DFT results

## Ti4P5 (I4/m, no. 87)
HSE06 hybrid DFT results
lowest optical phonon at the zone centre (negative if imaginary): 148.8 cm⁻¹

## Mg2NiN2 (C2/m, no. 12), +1.5% (001) biaxial strain
PET-MAD-S 1.6 (machine-learned potential) results
lowest optical phonon at the zone centre (negative if imaginary): 134.0 cm⁻¹

## TlSbTeO6 (P312, no. 149)
DFT (PBEsol) results
lowest optical phonon at the zone centre (negative if imaginary): 47.68 cm⁻¹

## GaAl4As3P2 (R3m, no. 160)
PET-OMAD-S (machine-learned potential) results
lowest optical phonon at the zone centre (negative if imaginary): 49.41 cm⁻¹
mean lattice thermal conductivity at 300 K: 35.41 W/(m K)
lattice thermal conductivity across the c axis at 300 K: 40.62 W/(m K)
lattice thermal conductivity along the c axis at 300 K: 25.00 W/(m K)
mean lattice thermal conductivity at 300 K with a single isotope of each element: 35.65 W/(m K)